First-principles data

Formula & Space group & Case & Method & Remark & Formation enthalpy [eV] \\
\hline
Cd$_4$Hg$_3$SeTe$_6$ & P1, #1 & neutral tellurium vacancy (VTe) (site 1 of 6), 28-atom cell, from the pure elements & HSE & - & 1.94 \\
HfTi$_6$Sn$_4$ & R$\bar{3}$m, #166 & neutral hafnium vacancy (VHf), 44-atom cell, from the pure elements & HSE & doubtful: it includes the strain energy of another functional's geometry & 2.33 \\
MnAgZn & P4/nmm, #129 & neutral carbon in an interstitial position (C$_\text{i}$), 24-atom cell, from the pure elements & vdW-DF2 & doubtful: it includes the strain energy of another functional's geometry & 3.14 \\
La$_2$Zr$_2$GeO$_9$ & C2/m, #12 & neutral germanium antisite on the zirconium site (GeZr) (site 1 of 2), 28-atom cell, from the pure elements & MACE-MPA-0 (machine-learned potential) & - & 4.84 \\
RbScTe$_2$ & P6$_3$/mmc, #194 & neutral scandium vacancy (VSc), 32-atom cell, from the pure elements & r²SCAN & - & 6.18 \\
Al$_4$N$_3$P & Cmc2$_1$, #36 & neutral hydrogen in an interstitial position (H$_\text{i}$), 48-atom cell, from the pure elements & PET-OMat-S+D3(BJ) (machine-learned potential) & - & 0.95 \\
Zr$_6$MnIn$_2$ & P$\bar{6}$2m, #189 & neutral manganese antisite on the indium site (MnIn), 27-atom cell, from the pure elements & r2SCAN+rVV10 & - & 2.22 \\
Cd$_8$S$_3$Se$_3$Te$_2$ & Pm, #6 & neutral hydrogen in an interstitial position (H$_\text{i}$), 32-atom cell, from the pure elements & GGA-PBEsol & doubtful: the cell, or its vacuum, may be too small for this result & 1.46 \\
TiAgAl2 & I-4m2 & neutral Ag-on-Al antisite (site 1 of 2), 36-atom cell, from the pure elements & r²SCAN & - & 1.08 \\
CrAu$_{12}$Ag$_3$ & P4/mmm, #123 & neutral silver vacancy (VAg) (site 2 of 2), 32-atom cell, from the pure elements & GGA-PBEsol & - & 0.74 \\
LaCu$_2$Zn$_{10}$ & P$\bar{1}$, #2 & neutral oxygen in an interstitial position (O$_\text{i}$), 26-atom cell, from the pure elements & HSE & doubtful: it includes the strain energy of another functional's geometry & -1.95 \\
Mg$_2$IrCu$_3$ & R$\bar{3}$m, #166 & neutral iridium antisite on the magnesium site (IrMg), 24-atom cell, from the pure elements & r²SCAN & - & 1.36 \\
CsCdN$_3$O$_6$ & R3, #146 & neutral hydrogen in an interstitial position (H$_\text{i}$), 33-atom cell, from the pure elements & GGA-PBEsol & - & 0.72 \\
Fe$_3$Co$_2$Pt$_2$Ni$_5$ & Pmm2, #25 & neutral cobalt antisite on the platinum site (CoPt) (next to 4 Co, 4 Fe, 2 Ni and 2 Pt), 48-atom cell, from the pure elements & MACE-MPA-0 (machine-learned potential) & - & 0.44 \\
La2ScAg & P4mm & neutral Ag-on-Sc antisite, 32-atom cell, from the pure elements & GGA-PBEsol & - & 0.25 \\
Hg6SSe2Te3 & P1 & neutral Se-on-Te antisite (site 1 of 3), 36-atom cell, from the pure elements & SevenNet-l3i5 (machine-learned potential) & - & -0.09 \\
Y$_2$Sc$_2$GaN$_5$ & R3m, #160 & neutral yttrium vacancy (VY) (site 2 of 2), 30-atom cell, from the pure elements & HSE & doubtful: it includes the strain energy of another functional's geometry & 10.12 \\
Cu$_3$AsSe$_4$ & Pmn2$_1$, #31 & neutral copper antisite on the arsenic site (CuAs), 32-atom cell, from the pure elements & HSE & doubtful: it includes the strain energy of another functional's geometry & 1.54 \\
In$_2$PAs & Pca2$_1$, #29 & neutral arsenic antisite on the indium site (AsIn) (next to 1 As and 3 P), 32-atom cell, from the pure elements & r2SCAN+SOC & doubtful: it includes the strain energy of another functional's geometry & 1.43 \\
AgSn$_2$Sb$_3$ & Cc, #9 & neutral antimony vacancy (VSb) (site 3 of 3), 36-atom cell, from the pure elements & r²SCAN & - & 0.96 \\
ZrTi3NbN5 & R3m & neutral Nb vacancy, 40-atom cell, from the pure elements & HSE & doubtful: it includes the strain energy of another functional's geometry & 1.26 \\
Fr$_3$TeSe & P$\bar{6}$, #174 & neutral selenium vacancy (VSe), 30-atom cell, from the pure elements & GGA-PBEsol & - & 0.91 \\
Ba$_2$Ag$_4$BiAs$_3$ & P$\bar{4}$m2, #115 & neutral arsenic vacancy (VAs) (4-fold site), 30-atom cell, from the pure elements & GGA-PBEsol & - & 0.63 \\
MoI$_3$ & Pmmn, #59 & neutral iodine vacancy (VI) (site 3 of 4), 32-atom cell, Mo-rich & r²SCAN & doubtful: it includes the strain energy of another functional's geometry & 1.79 \\